Within HSE, Ir₁₀MnRe (C2/m) is found to have a calculated band-gap energy of 0.00 eV.
Within LDA, Co₃FeMn₄ (Im-3m) is found to have a calculated band-gap energy of 0.00 eV.
Within GW (G0W0 from r2SCAN), Sr2H3Br (P-3m1) is found to have a calculated band-gap energy of 4.05 eV.
Within evGW0@r2SCAN, AsB₂Sb (R3m) is found to have a calculated band-gap energy of 1.25 eV.